- Mn on the Al site at the Σ11 (113)[1$\bar{1}$0] symmetric tilt GB in L1_2 Al$_{3}$Sc, solute coverage of 0.9 nm⁻²: r²SCAN (remark: not checked against measurements; the functionals disagree on the sign) E$_{seg}$ at the most stable site vs. the same site type in bulk Al$_{3}$Sc (negative if bound) -0.08 eV